rev-vdW-DF2 predicts that Hf2MoPd (P4/mmm, no. 123) has a density of states within about 0.2 eV of the Fermi level of 0.667 states/eV per atom and a mean Fermi velocity of 4.092 10⁵ m/s.